Simulation summary

When Rb2FrI2Br (Cm, monoclinic) is calculated with DFT (PBEsol), the electron effective mass is 0.33 electron masses. When AlGa2In2N5 (R3m, rhombohedral) is calculated with HLE16, the electron effective mass is 0.17 electron masses. We ran DFT (LDA) on Mg2SeCl2 (P-3m1, trigonal) (remark: doubtful) and found that its electron effective mass is 0.29 electron masses. When VBrCl (P3m1) is calculated with rVV10 (remark: not the ground state; doubtful), the electron effective mass is 1.23 electron masses.